| compound | space group | system | theory | theoretical band gap [eV] |
|---|---|---|---|---|
| rhombohedral CaSrRbO$_6$I | R3 | - | HSE | 4.6 |
| BeAg₂GeTe₃Se | P1 | constrained to the BeAg₂SnTe₃Se lattice | r²SCAN | 0.6 |